crystal & functional & total energy change from the initial state [eV] \\
\hline
Si: the Si(001) surface with 1 Cl, 1 P and 4 H added, structure 028278 & PBEsol & -2.79 \\